Ti6InSb2 in P-62m was studied in SevenNet-l3i5 (machine-learned potential) (remark: doubtful: it relaxed to a cell whose proportions differ from the given one's by over 8%; without LO-TO splitting), where its highest-frequency Γ mode without LO–TO splitting equals 262 cm-1.